Calculated properties

compound  space group  theory  ρ [g/cc]  cohesive energy (E$_{coh}$) [eV atom⁻¹]
Sr$_{3}$RuC$_{4}$N$_{4}$  R3m  r²SCAN+rVV10  3.62  5.81